Calculated properties

4H-SiC(0001) with each top-layer Si atom saturated by one H, recoil ejection of C from the surface, velocity given to the C atom at 50° from the outward normal, random unshadowed azimuth, C-Si bonds to the surface: 4, 2.10 Å beneath the highest atom, 0.98 nm² cell, T = 0 K; r2SCAN; mean length of its C-Si bonds to the surface (before the kick) 1.88 Å